Computed values

Formula & Space group & Case & Functional & Result \\
\hline
Sn3Ba8GeP8 & P1, triclinic & -0.8% biaxial strain in the (001) plane & HSEsol & calculated direct gap Eg,dir 0.857 eV \\
MgCdSeTe & R3m, rhombohedral & - & SG4 & lowest ω_opt(Γ) (< 0 if imaginary) 36.06 1/cm \\